1. W(CO)6 adsorbed on Si(100)-(2×1), with one F on each dimer atom, coverage 0.85 per nm², intact: r2SCAN+rVV10 min. nonbonded d(O···Si), O in adsorbate, Si in surface 2.99 Å, largest Δr(W–C) upon adsorption -0.046 Å, largest Δr(C–O) upon adsorption 0.013 Å